{"compound": "ordered Ba₃Si₀.₅Ge₀.₅O", "space_group": "P4/mmm, no. 123", "method": "SevenNet-l3i5 (machine-learned potential)", "frequency of the lowest Γ-point optical mode (negative values denote imaginary frequencies) [cm⁻¹]": 24.78}
{"compound": "Na5InF8", "space_group": "C2/m", "method": "PET-MAD-S 1.6 (machine-learned potential)", "frequency of the lowest Γ-point optical mode (negative values denote imaginary frequencies) [cm⁻¹]": 82.35}
{"compound": "MoMg₂O₅", "space_group": "Cmcm, no. 63", "system": "under 15 GPa", "method": "BEEF-vdW", "strong-absorption onset (α = 10 μm⁻¹) [eV]": 2.976, "spectral reflectance at 589 nm [%]": 20.30, "refractive index at 589 nm": 2.640, "extinction coefficient at 589 nm": 0.007, "refractive index at 193 nm": 1.369, "extinction coefficient at 193 nm": 0.547}
{"compound": "Ba₄GeTeIBr", "space_group": "Imma, no. 74", "system": "Imma-ordered, unlike-pair fraction 100%", "method": "HSE06 hybrid DFT", "formation enthalpy [eV per atom]": -1.62}
{"compound": "Ni₇Co₂Mn₃", "space_group": "Pmmm, no. 47", "system": "under uniaxial strain of -2.25% in the [100] direction", "method": "LAK", "magnetic moment [μ_B/atom]": 1.58}
{"compound": "AlReV₂", "space_group": "P4₂/mmc, no. 131", "method": "GGA-PBEsol", "cell volume per atom [Å³/atom]": 13.6}
{"compound": "Sn₃Nb₂S₁₀", "space_group": "C2/m, no. 12", "system": "sheared by +3% between the [010] and [100] axes", "method": "PBE0", "calculated direct gap E_g,dir [eV]": 1.490}
{"compound": "InYb₃C", "space_group": "Pm3̄m, no. 221", "system": "under uniaxial strain of -0.5% in the [111] direction", "method": "CHGNet 0.3.0 (machine-learned potential)", "cell volume per atom [Å³/atom]": 25.4}